Compound; Symmetry; Case; Theory; Remark; Result; measured
NiCu3Al4; Cmmm; -; r²SCAN; -; "calculated density 5.915 g cm⁻³; avg. NN distance rNN 2.515 Å; lattice parameter along the a axis 5.799 Å; b lattice parameter 11.66 Å; unit-cell parameter c 2.966 Å; mean bond length between the Ni site and its 8 nearest neighbours 2.496 Å"; -
monoclinic AuPb; P21/m; -; GGA-PBEsol; -; "calculated density 14.31 g cm⁻³; avg. NN distance rNN 2.923 Å; lattice parameter along the a axis 3.950 Å; b lattice parameter 4.280 Å; unit-cell parameter c 5.871 Å; conventional unit cell angle β 109.1 degrees"; -
monoclinic Pb2Ge4SeTe5; C2/m; -; GGA-PBEsol; -; "calculated density 7.188 g cm⁻³; avg. NN distance rNN 2.929 Å; lattice parameter along the a axis 14.09 Å; b lattice parameter 4.240 Å; unit-cell parameter c 12.09 Å; conventional unit cell angle β 114.6 degrees"; -
Li2CuCl3; I4/mmm; -; HSE; -; "calculated density 3.006 g cm⁻³; avg. NN distance rNN 2.563 Å; lattice parameter along the a axis 3.626 Å; unit-cell parameter c 15.44 Å; mean bond length between the Li site and its 6 nearest neighbours 2.566 Å"; -
Pb4HgTe5; C2/m; -; HSE; -; "calculated density 8.295 g cm⁻³; avg. NN distance rNN 3.140 Å; lattice parameter along the a axis 15.08 Å; b lattice parameter 4.526 Å; unit-cell parameter c 11.08 Å; conventional unit cell angle β 118.0 degrees"; -
monoclinic Mg2Co2Ga3; C2/m; -; r²SCAN; -; "calculated density 5.879 g cm⁻³; avg. NN distance rNN 2.447 Å; lattice parameter along the a axis 9.361 Å; b lattice parameter 3.733 Å; unit-cell parameter c 6.634 Å; conventional unit cell angle β 113.7 degrees"; -
trigonal MgMn7S4Se4; P3m1; -; r²SCAN; not the ground state; "calculated density 3.662 g cm⁻³; avg. NN distance rNN 2.475 Å; lattice parameter along the a axis 4.101 Å; unit-cell parameter c 26.56 Å; mean bond length between the Mn site and its 4 nearest neighbours 2.507 Å"; -
tetragonal Ti4RuFe3; I4/mmm; 50% unlike-species pairs, I4/mmm ordering; r²SCAN; -; "calculated density 7.238 g cm⁻³; avg. NN distance rNN 2.569 Å; lattice parameter along the a axis 4.209 Å; unit-cell parameter c 23.83 Å"; -
trigonal CaScMn2Ge2; P-3m1; -; r²SCAN; -; "calculated density 4.805 g cm⁻³; avg. NN distance rNN 2.719 Å; lattice parameter along the a axis 4.414 Å; unit-cell parameter c 6.967 Å; mean bond length between the Mn site and its 3 nearest neighbours 2.558 Å"; -
rhombohedral RaCrF6; R-3m; -; r²SCAN; -; "calculated density 5.555 g cm⁻³; avg. NN distance rNN 1.960 Å; lattice parameter along the a axis 7.477 Å; unit-cell parameter c 7.261 Å; mean bond length between the Cr site and its 6 nearest neighbours 1.834 Å"; -
monoclinic CoPd5; C2/m; -; GGA-PBEsol; -; "calculated density 11.68 g cm⁻³; avg. NN distance rNN 2.682 Å; lattice parameter along the a axis 4.688 Å; b lattice parameter 8.127 Å; unit-cell parameter c 4.678 Å; conventional unit cell angle β 109.4 degrees"; -
triclinic C6H14P4O4Te2; P-1; -; r2SCAN+D3(BJ); -; "calculated density 2.164 g cm⁻³; avg. NN distance rNN 1.357 Å; lattice parameter along the a axis 5.921 Å; b lattice parameter 7.592 Å; unit-cell parameter c 10.07 Å; mean bond length between the P site and its 2 nearest neighbours 1.414 Å"; -
hexagonal HfZrN2; P-6m2; starting from the P3m1 structure; r²SCAN; -; "calculated density 10.48 g cm⁻³; avg. NN distance rNN 2.269 Å; lattice parameter along the a axis 3.159 Å; unit-cell parameter c 5.454 Å; minimum Zr–neighbor distance d_min 2.294 Å"; -
tetragonal InSbSe2; P4/mmm; -; r²SCAN; -; "calculated density 6.317 g cm⁻³; avg. NN distance rNN 2.955 Å; lattice parameter along the a axis 4.189 Å; unit-cell parameter c 5.909 Å; mean bond length between the Se site and its 6 nearest neighbours 2.960 Å"; -
orthorhombic ScCuAlSn; Pmmm; -; r²SCAN; -; "calculated density 5.940 g cm⁻³; avg. NN distance rNN 2.915 Å; lattice parameter along the a axis 4.104 Å; b lattice parameter 4.140 Å; unit-cell parameter c 4.183 Å; mean bond length between the Cu site and its 12 nearest neighbours 2.929 Å"; -
V2Pd3Zn; P4/mmm; -; r²SCAN; -; "calculated density 9.652 g cm⁻³; avg. NN distance rNN 2.686 Å; lattice parameter along the a axis 2.722 Å; unit-cell parameter c 11.30 Å; mean bond length between the Pd site and its 12 nearest neighbours 2.702 Å"; -
monoclinic Lu6O3N2; C2/m; -; r²SCAN; -; "calculated density 11.93 g cm⁻³; avg. NN distance rNN 2.305 Å; lattice parameter along the a axis 5.775 Å; b lattice parameter 9.981 Å; unit-cell parameter c 5.765 Å; conventional unit cell angle β 109.4 degrees"; -
tetragonal iron(III) phosphide; I4/mmm; -; GGA-PBEsol; -; "calculated density 5.835 g cm⁻³; avg. NN distance rNN 2.302 Å; lattice parameter along the a axis 3.276 Å; unit-cell parameter c 4.605 Å; mean bond length between the P site and its 6 nearest neighbours 2.312 Å"; FeP (MnP type, Pnma): density 6.07 g/cm³ (298 K)
orthorhombic OsTl2; Fddd; -; GGA-PBEsol; -; "calculated density 14.04 g cm⁻³; avg. NN distance rNN 2.658 Å; lattice parameter along the a axis 7.442 Å; b lattice parameter 7.529 Å; unit-cell parameter c 10.12 Å; mean bond length between the Tl site and its 10 nearest neighbours 3.316 Å"; -
monoclinic La4Zr3TiBi2Sb2; C2; -; r²SCAN; -; "calculated density 7.427 g cm⁻³; avg. NN distance rNN 3.117 Å; lattice parameter along the a axis 6.284 Å; b lattice parameter 17.43 Å; unit-cell parameter c 6.280 Å; conventional unit cell angle β 90.62 degrees"; -
orthorhombic TaNbAsO7F; Amm2; -; r²SCAN; -; "calculated density 6.451 g cm⁻³; avg. NN distance rNN 1.885 Å; lattice parameter along the a axis 3.742 Å; b lattice parameter 6.441 Å; unit-cell parameter c 10.25 Å; mean bond length between the As site and its 6 nearest neighbours 1.866 Å"; -
trigonal PtCoCu2Al6; P3m1; -; r²SCAN; -; "calculated density 6.165 g cm⁻³; avg. NN distance rNN 2.428 Å; lattice parameter along the a axis 4.121 Å; unit-cell parameter c 9.944 Å; mean bond length between the Co site and its 11 nearest neighbours 2.552 Å"; -
monoclinic Al5P2AsSb2; Cc; -; HSE; -; "calculated density 3.546 g cm⁻³; avg. NN distance rNN 2.440 Å; lattice parameter along the a axis 7.085 Å; b lattice parameter 20.43 Å; unit-cell parameter c 7.064 Å; conventional unit cell angle β 109.3 degrees"; -
tetragonal TiMn2Cd; P4/mmm; -; GGA-PBEsol; doubtful; "calculated density 7.765 g cm⁻³; avg. NN distance rNN 2.675 Å; lattice parameter along the a axis 4.098 Å; unit-cell parameter c 3.440 Å; mean bond length between the Cd site and its 8 nearest neighbours 2.675 Å"; -